## amorphous Si₃N₄ film surface with NH₂ and NH site densities of 4.3 and 4.3 nm⁻², respectively, reaction RuO4 → RuO4* (in which the surface's Si-N bond parts) at a full inhibitor layer of butanoic acid (bound by nPrCOOH + NH2* → C4H7O2* + NH3; 4.3 per nm²), 1.16 nm² supercell, gas pressure 10 Pa
transition-state theory on optB88-vdW//r2SCAN+rVV10 results
remark: not checked against measurements; from a constrained structure, not a true saddle; its edge-sharing tetrahedra may be unusually reactive; its electronic state is in doubt; one patch of a glass that a learned potential made; the slab has a lower form; with estimated vibrations
log10 of the rate constant of the reaction from the adsorbed state in s⁻¹ (250 °C): -39.0

## dissociation of adsorbed AlH₃F into adsorbed AlH₂F and H on Ru(0001)
rev-vdW-DF2 results
remark: this method missed its lab check
activation barrier from the adsorbed reactant: 0.09 eV

## gas-phase reaction IrO3 → IrO2 + O
ωB97M(2)//PBE0-D3(BJ) results
remark: not checked against measurements
reaction enthalpy at 298 K: 408.5 kJ/mol

## Si, vanadium in an interstitial position, most favourable atomic arrangement for each defect charge
HSE06 results
relaxation volume (charge +2, Fermi level at the valence band top): 8.6 Å³
relaxation volume (charge +2, Fermi level at the conduction band bottom): 2.9 Å³
slope of the formation energy with tensile biaxial strain in the (001) plane (charge +2, Fermi level at the valence band top): -66 meV/%
slope of the formation energy with tensile strain under uniaxial stress along [110] (charge +2, Fermi level at the valence band top): -31 meV/%

## an O vacancy near the interface of SiO2 on the polar faces of GaN, 4.4 Å into the amorphous SiO2 from interface 1, the Ga face, (0001), of GaN against SiO2, at a site bonded to 2 Si
HSE06 results
remark: one site in one model; the defect moves or rebonds away from this site
net spin moment (charge state +2): 0.00 μB
shortest distance across the vacancy, Si-Si (charge state +2): 3.18 Å

## layered hexagonal AlN doped with 41.7 cat% Sc, held flat, stress-free, Al₂₈Sc₂₀N₄₈ SQS supercell, one configuration
r²SCAN results
lattice constant a: 3.470 Å
lattice constant c: 4.316 Å

## AlN, lithium–vacancy defect pair (Li_Al–Va_N), most favourable atomic arrangement for each defect charge
DD-r2SCAN results
remark: not checked against measurements
transition level above valence band (0/-1): 2.58 eV
pressure coefficient of the transition level's height above the valence band (0/-1): -21 meV/GPa
pressure coefficient of the transition level's depth below the conduction band (0/-1): 65 meV/GPa

## amorphous In-Ga-Zn oxide (In:Ga:Zn = 3:1:2), Ga atom (bonded to 4 O; 3.80 Å from the defect) at interstitial H (charge +1; as a hydroxyl; nearest metals Zn at 2.2 Å, Ga at 2.5 Å, Ga at 2.8 Å, Zn at 2.8 Å and In at 3.0 Å)
r²SCAN results
remark: not checked against measurements; a learned potential made the glass; without the cell's charged background, about 0.2 eV higher per unit of positive charge; with the core hole its sign may differ
initial-state Ga 1s binding-energy shift (relative to its element's mean in the defect-free film): -0.31 eV
initial-state Ga 1s binding-energy shift (relative to the same atom without the defect): 0.07 eV

## amorphous TiO₂ with 4.1 OH/nm², reaction [C2H3O2]* + Ru(tmm)(CO)3 → [C2H3O2]Ru(tmm)(CO)2* + CO (Ru(tmm)(CO)3 = tricarbonyl(trimethylenemethane)ruthenium) at a full inhibitor layer of acetic acid (bound by AcOH + OH* → C2H3O2* + H2O; 4.1 per nm²), slab cell with a surface area of 1.46 nm²
optB88-vdW//r2SCAN+rVV10 results
remark: not checked against measurements; one patch of a glass that a learned potential made
reaction energy (from the separated reactants to the adsorbed products): 0.50 eV
reaction energy (from the separated reactants to the separated products): 0.83 eV

## surface-bound Al(CH₃)₃Cl on aluminum-terminated RuAl(100)
rev-vdW-DF2 results
remark: this method missed its lab check; an adsorbate has partly split
formation energy (against Al(s), CH4(g), HCl(g) and H2(g)): -1.34 eV

## gas-phase reaction CrCl₄⁻ → CrCl₃ + Cl⁻
ωB97M-V//ωB97X-D3(BJ) results
remark: not checked against measurements; unsure, as CCSD(T) disagrees
dissociation energy at 0 K: 3.00 eV

## a-InGaZnO₄, In atom (bonded to 6 O; 4.00 Å from the defect) at interstitial H (charge -1; as H on metal; nearest metals Zn at 1.8 Å, In at 1.8 Å, In at 2.6 Å, In at 3.2 Å and Ga at 3.3 Å)
r²SCAN results
remark: such values missed their lab check, which had only other elements; a learned potential made the glass; usually not the lowest form at this charge; includes a lasting rearrangement of the glass
quadrupole coupling C_Q of ¹¹⁵In: -193 MHz
field-gradient asymmetry η: 0.55